DFT results

Formula & Space group & Case & Theory & E$_{surf}$ [J/m²] \\
\hline
Ag$_{16}$Ta$_{15}$MoO$_{48}$ (silver tantalum molybdenum oxide) & P1 & (1$\bar{1}$2) surface plane & r2SCAN & 1.22 \\
Sc$_{5}$S$_{7}$ (scandium sulfide) & C2/m & (001) surface plane & PBEsol & 0.58 \\
Tb$_{2}$RuAl$_{4}$Si$_{2}$ (terbium ruthenium aluminum silicide) & I4/mmm & (001) surface plane & r2SCAN & 0.95 \\
SiAs$_{4}$S$_{8}$ & F$\bar{4}$3m & (210) surface plane & r2SCAN+rVV10 & 0.23 \\
PtZnBi & F-43m & (331) surface & r2SCAN & 0.68 \\
CaCuSn$_{3}$ intermetallic & I4mm & (110) surface plane & r2SCAN & 0.50 \\
Hf2AuAl3 & R-3m & (10-14) surface & r2SCAN & 1.89 \\
VFeAs2 & Pbcn & (111) surface & r2SCAN & 1.21 \\